Simulation summary

DFT (PBEsol) gives Mg3Cd3Se2Te4 (P3m1) (+0.5% biaxial strain in the (0001) plane) an energy relative to the unstrained structure of 0.335 meV atom⁻¹ and a mean in-plane stress σ∥ (positive = tensile) of 0.342 GPa.